Simulation summary

Within SCAN+rVV10, a Ti-on-Al substitution (TiAl) (site 9 of 9) in ordered In₀.₁Al₀.₉Sb (#1) (1 in 18) is found to have a M_tot per cell of 1 μB and a highest spin moment of any atom of 0.934 μB.
Neutral C in an interstitial position (Cᵢ) in Al5 Ni2 Ti1 (#139) (32-atom cell, from the pure elements) was studied in DFT (LDA) (remark: doubtful: it includes the strain energy of another functional's geometry), where its E_form equals 0.39 eV.